[DFT (r2SCAN)] Mo (Im-3m), O-P pair (interstitial O and P on Mo's site), 108-site supercell (remark: not checked against measurements; the interaction reaches far, so further shells and periodic images may matter): binding energy Eb in the most energetically favorable arrangement identified (positive values indicate attraction) = 0.772 eV
[ωB97M-V/SMD//B3LYP-D4 with 12 explicit outer waters] the aqueous equilibrium [SiO2(OH)2]²⁻ + C9H7NO ⇌ [SiO2(C9H6NO)(OH)]²⁻ + H2O, ligand, in any protonation state: 8-hydroxyquinolinate (remark: not checked against measurements, and ωB97M-V/SMD's mean absolute error on binding constants is 2.5 log units): decimal logarithm of the equilibrium constant K at 25 °C = 2.3, standard Gibbs free energy of reaction at 25 °C = -13.3 kJ/mol
[DFT-PBEsol] a-InGaZnO4 surface at a coverage of 6.9 OH/nm², band of the umbrella of CH3 bonded to Al (one mode per cell) at the reacting site before the step O-AlMe(OiPr)* + H2O → O-Al(OH)(OiPr)* + CH4 (earlier: AlMe2(OiPr) monomer binds at O-H and loses Me as CH4), 1.2 nm² per periodic cell (remark: not checked against measurements; one small patch, and a learned potential made the glass; rough, from few k-points): infrared intensity per cell, sum of the two in-plane polarizations = 3.0 km/mol
[PBE0-D3(BJ)//ωB97X-D3(BJ)] vapor-phase ligand metathesis of YCl3 with AlI3 giving YCl2I and AlClI2 (remark: not checked against measurements): H(products) − H(reactants) at 298 K = -0.2 kJ/mol
[PBEsol on HSE06 geometries] hexagonal La2O3 (No. 164), substitutional Y on the La site, charge -1, spin 1/2, about Cs symmetry, nucleus: Y with 7 O at 2.22 to 2.95 Å, part of the defect, 5.22 Å from the atom with the most spin (remark: hardly checked against measurements for such a metal; the defect's images may have set the spin's place; the isotropic part lacks core polarization): ⁸⁹Y Fermi contact coupling a_iso = 0.26 MHz, anisotropic ⁸⁹Y hyperfine parameter b (A∥ = a + 2b) = -0.84 MHz
[r2SCAN with a full core hole] non-crystalline In–Ga–Zn oxide with [In]:[Ga]:[Zn] = 10:1:1, O atom (neighbours In at 2.14 Å (which has 5 O), In at 2.15 Å (5 O), In at 2.17 Å (7 O), In at 2.18 Å (6 O)), defect-free, quenched sample 6, rearranged to a lower-energy structure, broadened by 1 eV, energy axis aligned to the experimental ZnO peak (remark: such values missed their lab check; a learned potential made the glass): O K-edge XANES onset energy at σ = 0.25 Mb = 531.94 eV, O K-edge XAS centroid (528–548 eV) = 538.38 eV, E_peak (O K-edge XAS, peak 1 of 2) = 533.7 eV, O K-edge absorption peak energy (2nd of 2 peaks) = 537.6 eV
[HSE06 (partly with r2SCAN force constants) + T-matrix and Boltzmann transport] wurtzite ZnO, substitutional N on the O site, uncharged, spin moment 1 μB per defect, 1e20 defects per cm³ (remark: the same calculation in r2SCAN missed its lab check; leaves out scattering by the defect's spin or reorientation; the change in the bonds probably reaches beyond the atoms calculated; the longest shear waves are probably too slow): average phonon-defect scattering rate at 0.5 THz due to force-constant changes only = 0.34 ns⁻¹, average phonon-defect scattering rate at 1 THz due to force-constant changes only = 3.5 ns⁻¹
[PBEsol on HSE06 geometries] alpha-Al2O3 (R-3c), Zr on Al's site next to Zr on Al's site, charge -1, spin 1/2, about Ci symmetry, nucleus: Zr with 6 O at 2.07 to 2.23 Å, part of the defect and with the most spin, mean of 2 alike: site spin magnetisation (Voronoi-cell integration) = 0.325 electrons
[DD-RSH-CAM] α-BeO, substitutional Pt on the Be site (remark: spin-orbit coupling matters here, and is left out; less sure for a partly filled d or f shell; the host's gap may be too wide): (1-/2-) charge transition level above the VBM = 7.51 eV, (1-/2-) charge transition level below the CBM = 4.15 eV, (2-/4-) charge transition level above the VBM = 9.73 eV, (2-/4-) charge transition level below the CBM = 1.94 eV
[r2SCAN-D4/SMD//B3LYP-D4] Si(OH)3–CH3 + HF2⁻(aq) (Si–C cleavage, low-k SiCOH cluster model), associative attack at 1 molar etchant, with 2 more water molecules included explicitly (remark: this method missed its lab check): reactant-complex free energy at 25 °C, referenced to the free reactants = -0.3 kJ/mol, G(TS1) − G(separated reactants) for Si–F formation at 25 °C = 54.4 kJ/mol, ΔG(INT) vs. separated reactants (adduct, 25 °C) = 39.2 kJ/mol, G_rel(TS2) at 25 °C (Si–C bond rupture and H transfer, separated reactants = 0) = 138.1 kJ/mol, ΔG of the product complex vs. separated reactants (25 °C) = -98.6 kJ/mol
[HSE06 ΔSCF] amorphous Al2O3 on (-201) β-Ga2O3, O atom (bonded to 1 H at 0.96 Å and 3 Ga at 1.95 to 2.22 Å; bonded to the added H; 3.2 Å into the β-Ga2O3 from the interface) at interstitial H (charge +1; 4.0 Å into the β-Ga2O3 from the interface) in a stack (remark: atoms' shifts narrowly missed their lab check; one small model of the interface; the glass has partly ordered): O 1s XPS binding-energy shift relative to the mean peak position in defect-free β-Ga2O3 = 2.33 eV
[PBEsol ΔSCF on r2SCAN+rVV10 geometries] pristine Al(111), Cl atom (bonded to Si) of intact adsorbed SiHCl3, adsorption density 0.91 nm⁻² (remark: its lab check passed, but had no case like this; partly dissociated, with a bond stretched by over 18%; at best metastable, as a reacted form is lower; a charge-transfer final state, so the main line may lie higher): Cl 2p3/2 core-level binding energy (CLBE, Fermi-level reference, aligned to one measured peak) = 199.19 eV
[DFT (r2SCAN)] non-crystalline In–Ga–Zn oxide with [In]:[Ga]:[Zn] = 3:2:1, O atom (bonded to 1 In, 1 Ga and 2 Zn at 1.86 to 2.44 Å), undefected host, quenched structure no. 7 (remark: such values missed their lab check; a learned potential made the glass): ¹⁷O quadrupolar coupling constant C_Q = -1.63 MHz, ηQ = 0.16
[r2SCAN+rVV10] a single F adatom on bare CoSi2(111), ending in a Si-Co-Si trilayer: dTS(ad–Co), shortest, lowest-barrier hop = 1.93 Å, height h at the TS of the most favorable hop, above the top atom of the clean surface = 1.27 Å, Bader charge at the saddle point of the lowest-barrier hop = -0.71 e, magnitude of the adatom's Hirshfeld magnetic moment (spin only) at the easiest hop's transition state = 0.00 Bohr magnetons
[optB86b-vdW on r2SCAN geometries] IrSi (Pnma), Cd migration by the interstitial mechanism, axes b < a < c (remark: not checked against measurements): diffusion barrier along [010] = 1.62 eV, activation energy for migration in three dimensions = 2.01 eV, solution energy at the highest saddle point, relative to bulk Cd = 4.85 eV
[ωB97M-V//ωB97X-D3(BJ)] gaseous W(CO)5(NMe3)⁺, cation of: pentacarbonyl(trimethylamine)tungsten: ground-state spin multiplicity (2S + 1) = 2
[r2SCAN ΔSCF on r2SCAN+rVV10 geometries] bare (100)-oriented germanium surface with asymmetric dimers in a primitive (2×2) pattern, O atom (bonded to C and Si, and to Ge of the surface) of intact adsorbed Si(OEt)4, adsorption density 0.78 nm⁻² (remark: its lab check passed, but had no case like this): EB(O 1s) (adsorbate-free surface E_vac = 0, calibrated to one experimental line) = 537.93 eV
[r2SCAN+rVV10] bare Ru(0001) surface, band of the symmetric N-C stretch of CH3 bonded to N (one mode per cell) at the reacting site after the step SiMe3* → SiMe2* + Me* (earlier: SiMe3(NMe2) dissociates at its bond to NMe2), 1.0 nm² per periodic cell (remark: not checked against measurements; the product may have lower forms): per-cell infrared absorption intensity for light polarized normal to the surface = 5.3 km/mol
[PBEsol on HSE06 geometries] wurtzite GaN (No. 186), substitutional Sr on the Ga site, charge 0, spin 1/2, about Cs symmetry, nucleus: Ga with 4 N at 1.92 to 1.96 Å, 1.96 Å from the atom with the most spin, mean of 2 alike (remark: the isotropic part lacks core polarization): gallium-69 contact hyperfine constant = -56.3 MHz, axial hyperfine coupling constant b of ⁶⁹Ga (with A∥ = a + 2b) = -1.26 MHz
[DFT (r2SCAN)] Co interface diffusion at the Cu(111) ∥ β-Si3N4(0001) CSL interface, 9:1 surface unit cells, twist angle 0°, in-plane strain in Si3N4 of -0.3% and -0.3% (remark: this method missed its lab check; an idealized interface): relative energy of substitutional Co, referenced to the most stable Co state there = 0.00 eV, energy of the Co–vacancy pair on the Cu lattice sites above the Co ground-state configuration there = 0.78 eV, energy of interstitial or interstitialcy Co above the most favourable Co configuration there = 0.51 eV
[r2SCAN on HSE06 geometries] HfZrO4 (No. 7), complex of substitutional Sr on the Hf site and substitutional Mg on the Hf site, ferroelectric orthorhombic phase with alternating (001) planes of Hf and Zr, q = -1, S = 1/2, near-C1 symmetry (remark: this charge is never the stable one): total net spin on hafnium atoms = 0.00 electrons, total net spin on magnesium atoms = 0.00 electrons, total net spin on oxygen atoms = 1.01 electrons, total net spin on strontium atoms = 0.01 electrons, total net spin on zirconium atoms = -0.01 electrons
[RPBE ΔSCF on r2SCAN+rVV10 geometries] pristine Ir(111), C atom (bonded to O and 2 C, and to Ir of the surface; C-O 1.44 Å, C-C 1.50 to 1.51 Å, C-surface Ir 2.18 Å; one of 2 alike) of intact adsorbed Ir(acac)3, adsorption density 0.63 nm⁻² (remark: not checked against measurements): core-level C 1s binding-energy shift (relative to C bonded to O and 2 C in gaseous Ir(acac)3, after adding the adsorbate-free surface's work function) = -0.74 eV
[LAK on r2SCAN geometries] amorphous In-Zn oxide (In:Zn = 1:2), O atom (bonded to 1 In and 3 Zn; 3.47 Å from the defect) (the higher in coupling of 2 such) at an O vacancy with one H 4.2 Å away (charge -1; as H on metal; the missing O was bonded to 2 In and 2 Zn; the metals nearest to the vacant site are In at 1.6 Å, Zn at 2.0 Å, Zn at 2.5 Å, In at 3.1 Å and Zn at 3.3 Å) (remark: such values missed their lab check; a learned potential made the glass; it may ionize in a larger cell; metals trap two of the electrons, and in HSE06 such forms are almost never as stable as charge +1): ¹⁷O quadrupolar coupling constant C_Q = -1.73 MHz
[PBEsol on HSE06 geometries] 4H-SiC (P63mc), C on Si's site next to Mg on Si's site, 4H polytype, charge 0, spin 1, on the hexagonal site of Si and the quasi-cubic site of Si, about C1 symmetry (remark: the ground state is unsure): total net spin on carbon atoms = 1.81 electrons, total net spin on magnesium atoms = 0.05 electrons, total net spin on silicon atoms = 0.14 electrons
[LAK ΔSCF on r2SCAN geometries] a-InGaO (In:Ga = 1:2), hydroxyl's O at interstitial H (charge -1; with two electrons trapped on metals) (remark: a learned potential made the glass; without the cell's charged background, about 0.2 eV higher per unit of positive charge; some sites may ionize in a larger cell; some sites aren't minima in HSE06; most sites include a lasting rearrangement of the glass; most sites are probably less stable than at charge +1): average O 1s binding energy shift of 33 sites with respect to the O average in the defect-free film = 0.99 eV, ΔBE(O 1s) relative to the O mean in the defect-free film (min of 33 sites) = 0.30 eV, highest of 33 site-resolved oxygen 1s binding-energy shifts, with the oxygen mean in the defect-free film taken as zero = 2.26 eV, mean O 1s core-level binding-energy shift over the 6 sites bonded to 2 Ga (relative to the O mean in the defect-free film) = 1.11 eV, mean O 1s core-level binding-energy shift over the 4 sites bonded to 2 In (relative to the O mean in the defect-free film) = 0.45 eV, mean O 1s binding-energy shift of the 4 sites coordinated by 2 In and 1 Ga, referenced to the mean for O in the defect-free film = 1.10 eV
[LAK ΔSCF on r2SCAN geometries] a-InGaO (In:Ga = 1:5), Ga atom (neighbours O at 1.88, 1.88, 1.89 and 1.90 Å; nearest metal Ga at 2.97 Å; 3.92 Å from the defect) at an O vacancy (charge +2; the missing O was bonded to 3 Ga; nearest metals Ga at 1.9 Å, Ga at 1.9 Å, Ga at 2.0 Å, Ga at 3.5 Å and Ga at 3.6 Å) (remark: not checked against measurements; a learned potential made the glass; without the cell's charged background, about 0.2 eV higher per unit of positive charge): Ga 2p core-level binding energy shift relative to the Ga average in the defect-free film = 0.63 eV
[HSE06 on r2SCAN geometries] amorphous In-Ga-Zn oxide (In:Ga:Zn = 1:4:1), Ga atom (bonded to 5 O at 1.84 to 2.05 Å), defect-free, quenched sample 6 (remark: such values missed their lab check; a learned potential made the glass): ⁷¹Ga C_Q = -11.6 MHz
[HSE06+rVV10 on r2SCAN+rVV10 geometries] one Nb atom on free-standing monolayer 1H-MoSe2 with one Se vacancy in the upper face (remark: the same calculation in r2SCAN+rVV10 missed its lab check; the highest hop lies on one face, not in the crossing): transition-state energy relative to the isolated atom, for passage through the sheet = -2.08 eV, ΔETS for passing through the sheet (ref. adatom on pristine sheet) = 0.19 eV
[r2SCAN with a full core hole] a-GaZnO (Ga:Zn = 1:1), O atom (neighbours Ga at 1.82 Å (which has 4 O), Ga at 1.83 Å (4 O), Zn at 1.93 Å (4 O)), defect-free, melt-quenched sample 5, broadened by 1 eV, energy scale aligned to the experimental peak of ZnO (remark: such values missed their lab check; a learned potential made the glass): O K-edge XANES onset energy at σ = 0.25 Mb = 532.94 eV, O K-edge XAS centroid (528–548 eV) = 538.71 eV, E_peak (O K-edge XAS, peak 1 of 2) = 536.6 eV, O K-edge absorption peak energy (2nd of 2 peaks) = 538.2 eV
[ωB97M-V/C-PCM//B3LYP-D4] aqueous oxidation of the Si-Sb bond of SiF3-SbH2 (a cluster model of antimony-doped silicon) by HO2⁻, 1 M etchant, +3 explicit H2O, multi-step oxidation (remark: this method missed its lab check): maximum Gibbs energy rise from the reactants or any minimum to a later transition state at 25 °C = 23.7 kJ/mol, log10 of the Eyring rate constant per bond (s⁻¹) at 25 °C and 1 M etchant = 8.6
[r2SCAN+rVV10 on r2SCAN geometries] an extra Mo atom in amorphous Al3O3N, Fermi level at mid-gap (remark: not checked against measurements; a learned potential made the glass; a higher charge may be more stable): thermodynamically stable charge state = 2 e
[PBEsol on rescaled r2SCAN geometries] Ta2N (No. 162), B at an interstitial site, host N forced off its site and replaced there by B, exposed to 1 bar B2H6 + 1 bar H2, compound formation suppressed (remark: not checked against measurements; the lowest interstitial has a host atom off its site, which may take a high barrier to reach; in the undisturbed crystal it would dissolve less, bind to vacancies more strongly and perhaps move faster; beyond the dilute limit, so only a formal value): common logarithm of the equilibrium B-to-host atom ratio in solid solution at 100 °C = 4.0, common logarithm of the equilibrium B-to-host atom ratio in solid solution at 400 °C = 4.5, common logarithm of the equilibrium B-to-host atom ratio in solid solution at 800 °C = 4.9